r2SCAN run on Ga2Nb2Ti [P4/mbm] finished: heat of formation = -0.45 eV/atom
r2SCAN run on PtRh2Mg6 [P-3m1], Ir-on-Pt substitution (Ir_Pt), 1 out of 4 finished: a = 4.508 angstrom, cell length c = 8.500 angstrom, average bond length at the dopant site (8 nearest neighbors) = 2.655 angstrom, ΔV_atom/V_atom = -0.227 %
LDA run on In6N3PAs2(10-10) [P31m], d_slab = 11.5 Å (remark: doubtful: it includes the strain energy of another functional's geometry) finished: surface energy = 0.30 J/m²
r2SCAN run on Ga4InP4As(010) [Cm], d_slab = 3.9 Å finished: surface energy = 0.63 J/m²
vdW-DF2 run on Bi9La2Sr [P4/mmm], neutral Bi-site vacancy (V_Bi) (site 3 of 4), vs. pure elements, 24 atoms/cell (remark: doubtful: it includes the strain energy of another functional's geometry) finished: E_f = -0.10 eV
r2SCAN run on GaSiO3 [P-31m], (11-20) surface, 9.4 Å film finished: IP = 7.70 eV
r²SCAN+rVV10 run on MoCu2Se4 [I-42m] finished: average electron effective mass = 1.21 m₀
HISS run on AgAu2Mg2 [P4/mbm], In-on-Ag substitution (In_Ag), 1 out of 8 finished: near-Fermi-level density of states (DOS, window half-width ≈ 0.4 eV) = 0.253 states/eV per atom